Zn<sub>2</sub>ZrTiO<sub>6</sub> in C2/m was studied in GGA-PBE (remark: doubtful: the cell and its end members may not have kept one structure), where its ΔH<sub>mix</sub> relative to ZnZrO<sub>3</sub> (C2/m) and ZnTiO<sub>3</sub> (C2/m) equals 18.65 meV per atom.